Calculated properties

transition-state theory on rev-vdW-DF2//r2SCAN+rVV10 run on clean, unfunctionalized surface of amorphous HfO2, reaction Hf(NMe2)4 → Hf(NMe2)3* + NMe2* (Hf(NMe2)4 = tetrakis(dimethylamido)hafnium) at a full inhibitor layer of butanethiol (bound by BuSH → C4H9S* + H*; 0.8 per nm²), 10 Pa gas pressure, 1.19 nm² cell (remark: not checked against measurements; an unconfirmed saddle; one patch of a glass that a learned potential made; the product can fall back, so it assumes a further step that takes 1 s; with estimated vibrations) finished: log10 of the site-normalized net reaction rate in s⁻¹ at 150 °C, with competing channels neglected = -9.3, log10 of the site-normalized net reaction rate in s⁻¹ at 250 °C, with competing channels neglected = -7.4, log10 of the site-normalized net reaction rate in s⁻¹ at 350 °C, with competing channels neglected = -6.1